Calculated properties

## rhombohedral GdH2Cl (R-3m)
r2SCAN+rVV10 shifted to the HSE06 gap results
calculated optical absorption onset relative to E_g: 0.37 eV
energy at which direct absorption first reaches 10 per micrometre: 3.39 eV
α_dir(589 nm): 0.00 per μm
photovoltaic efficiency limit of a 0.5 μm film from direct optical transitions: 4.7 %

## tetragonal ordered Mg0.5Cd0.5S (I4_1/amd)
r2SCAN shifted to the HSE06 gap results
calculated optical absorption onset relative to E_g: 1.59 eV
energy at which direct absorption first reaches 10 per micrometre: 3.81 eV
α_dir(589 nm): 0.00 per μm
photovoltaic efficiency limit of a 0.5 μm film from direct optical transitions: 0.8 %

## hexagonal ordered LiBaAs0.5P0.5 (P-6m2)
r2SCAN+rVV10 shifted to the HSE06 gap results
calculated optical absorption onset relative to E_g: 0.04 eV
energy at which direct absorption first reaches 10 per micrometre: 2.23 eV
α_dir(589 nm): 4.2 per μm
photovoltaic efficiency limit of a 0.5 μm film from direct optical transitions: 28.2 %

## CoAs2 (P21/c)
r2SCAN shifted to the HSE06 gap results
calculated optical absorption onset relative to E_g: 0.53 eV
energy at which direct absorption first reaches 10 per micrometre: 0.99 eV
α_dir(589 nm): 34 per μm
photovoltaic efficiency limit of a 0.5 μm film from direct optical transitions: 3.2 %

## rhombohedral TiHSeCl (R3m)
r2SCAN+rVV10 shifted to the HSE06 gap results
calculated optical absorption onset relative to E_g: 0.28 eV
energy at which direct absorption first reaches 10 per micrometre: 2.31 eV
α_dir(589 nm): 0.00 per μm
photovoltaic efficiency limit of a 0.5 μm film from direct optical transitions: 14.5 %

## BaAu2SiTe4 (I222)
r2SCAN+rVV10 shifted to the HSE06 gap results
calculated optical absorption onset relative to E_g: 1.19 eV
energy at which direct absorption first reaches 10 per micrometre: 2.35 eV
α_dir(589 nm): 4.7 per μm
photovoltaic efficiency limit of a 0.5 μm film from direct optical transitions: 7.6 %

## trigonal Sr3NiOs2O9 (P-3m1)
r2SCAN+U shifted to the HSE06 gap results
calculated optical absorption onset relative to E_g: 0.03 eV
energy at which direct absorption first reaches 10 per micrometre: 2.53 eV
α_dir(589 nm): 0.00 per μm
photovoltaic efficiency limit of a 0.5 μm film from direct optical transitions: 13.6 %

## LaScTe3 (Pnma)
r2SCAN+rVV10 shifted to the HSE06 gap results
calculated optical absorption onset relative to E_g: 0.18 eV
energy at which direct absorption first reaches 10 per micrometre: 2.02 eV
α_dir(589 nm): 13 per μm
photovoltaic efficiency limit of a 0.5 μm film from direct optical transitions: 27.7 %